Formula	Symmetry	Case	Functional	Remark	Result
HgTe7Zn6	R3m, No. 160	-	LDA	-	calculated band gap 0.55 eV
ScAlN2	P4/mmm	-2% uniaxial strain along [100]	PET-OMat-S (machine-learned potential)	without LO-TO splitting	highest zone-center phonon frequency 626 cm-1